Computed values

Mn8La7BaO24 in Pm-3m by r2SCAN+U -> states at the Fermi level 0.074 per eV per atom
Ca5Mg2Ga in Pbam by r2SCAN -> states at the Fermi level 0.74 per eV per atom
Pd2YP2 in I4/mmm by r2SCAN -> states at the Fermi level 0.24 per eV per atom
CuPtNiTa in I-4m2 by r2SCAN -> states at the Fermi level 0.46 per eV per atom
Zn5Pd3 in Cmmm by r2SCAN -> states at the Fermi level 0.33 per eV per atom
Mo3VZr2 in R-3m by r2SCAN -> states at the Fermi level 0.71 per eV per atom
Zn5Zr6Mg in Immm by r2SCAN -> states at the Fermi level 0.22 per eV per atom
Pt8NiCo2 in C2/m by r2SCAN -> states at the Fermi level 0.90 per eV per atom
Al2Y2Ge3 in C2/m by r2SCAN -> states at the Fermi level 0.55 per eV per atom
Zr3GeO in Cmcm by r2SCAN -> states at the Fermi level 0.35 per eV per atom
NiZr4P in P4/mcc by r2SCAN -> states at the Fermi level 0.84 per eV per atom
Zn3Cr4Mo2C3 in C2/c by r2SCAN -> states at the Fermi level 0.52 per eV per atom
Bi2AlY5 in Pnma by r2SCAN+rVV10 -> states at the Fermi level 0.47 per eV per atom
AuPtCa2 in P21/m by r2SCAN -> states at the Fermi level 0.34 per eV per atom
Y3Pt4In2 in C2/m by r2SCAN -> states at the Fermi level 0.53 per eV per atom
RuPbAg2Br8 in P2/m by r2SCAN+rVV10 -> states at the Fermi level 0.30 per eV per atom
Ir3NpK2O12 in R-3m by r2SCAN -> states at the Fermi level 0.23 per eV per atom
TiNb5Pt2 in P-4m2 by r2SCAN -> states at the Fermi level 0.81 per eV per atom
RuFe3Sc2 in R-3m by r2SCAN -> states at the Fermi level 0.51 per eV per atom
Ga5Rh in I4/mcm by r2SCAN -> states at the Fermi level 0.37 per eV per atom
GaMgBa in Pnma by r2SCAN -> states at the Fermi level 0.94 per eV per atom
Zn4Ag2La in I4/mmm by r2SCAN -> states at the Fermi level 0.30 per eV per atom
Y3Mg3CuGe2 in P-62m by r2SCAN -> states at the Fermi level 0.20 per eV per atom
CaCo2Si2N in I4/mmm by r2SCAN -> states at the Fermi level 0.50 per eV per atom
GaV6P in Pm-3 by r2SCAN -> states at the Fermi level 1.13 per eV per atom
La2FeIr3As4 in P-4m2 by r2SCAN -> states at the Fermi level 0.43 per eV per atom
LiAcSi in P63/mmc by r2SCAN -> states at the Fermi level 0.085 per eV per atom
Ag3ScY2 in P4/mmm by r2SCAN -> states at the Fermi level 0.60 per eV per atom
InHf in P4/mmm by r2SCAN -> states at the Fermi level 0.53 per eV per atom
SnAu4P10 in R3m by r2SCAN -> states at the Fermi level 0.026 per eV per atom
Sn2Ga3IrLa3 in P-62m by r2SCAN -> states at the Fermi level 0.38 per eV per atom
GaRh5Ta4 in Pmmm by r2SCAN -> states at the Fermi level 0.68 per eV per atom